DFT results

Compound & Space group & Method & Result \\
\hline
orthorhombic InGaS$_{3}$ & #36 & the study of doping limits (r2SCAN+rVV10, against HSE06's band edges) & n-type doping limit below the conduction-band bottom -0.146 eV; p-type doping limit above the valence-band top 0.61 eV \\
2H-CuAlO$_{2}$ & #194 & the study of doping limits (r2SCAN, against HSE06's band edges) & n-type doping limit below the conduction-band bottom 1.27 eV; p-type doping limit above the valence-band top -1.50 eV; lower doping limit -1.50 eV \\
rhombohedral KErTe$_{2}$ & #166 & the study of doping limits (r2SCAN+rVV10, against HSE06's band edges) & n-type doping limit below the conduction-band bottom -0.749 eV; p-type doping limit above the valence-band top -0.49 eV \\
RbAuO2 & Cmcm & the study of doping limits (r2SCAN, against HSE06's band edges) & n-type doping limit below the conduction-band bottom -0.09 eV; p-type doping limit above the valence-band top 0.53 eV \\
monoclinic ordered In$_{0.125}$Al$_{0.875}$N & #8 & the study of doping limits (r2SCAN, against HSE06's band edges) & n-type doping limit below the conduction-band bottom 0.14 eV; p-type doping limit above the valence-band top 0.13 eV \\
monoclinic Ga$_{3}$AsSe$_{3}$ & #8 & the study of doping limits (r2SCAN+rVV10, against HSE06's band edges) & n-type doping limit below the conduction-band bottom 0.183 eV \\
orthorhombic In$_{4}$Te$_{3}$ & #58 & the study of doping limits (r2SCAN+rVV10, against HSE06's band edges) & n-type doping limit below the conduction-band bottom -0.05 eV; p-type doping limit above the valence-band top 0.09 eV \\
HgAl2S4 & Fd-3m & the study of doping limits (r2SCAN, against HSE06's band edges) & n-type doping limit below the conduction-band bottom 0.28 eV; p-type doping limit above the valence-band top 1.17 eV \\